Simulation summary

Q: What does PBEsol give for Sn2P2IBr [Cm]?
A: The avg. NN distance (I) is 2.929 Å and the avg. NN distance (Br) is 2.839 Å.

Q: What does PBEsol give for CsAuICl2 [Fmmm, orthorhombic]?
A: The avg. NN distance (I) is 2.777 Å.

Task: estimate the PBEsol result for Rb2Au2IBr5 [P1, triclinic] (remark: doubtful).
Answer: avg. NN distance (I) 2.664 Å and avg. NN distance (Br) 2.469 Å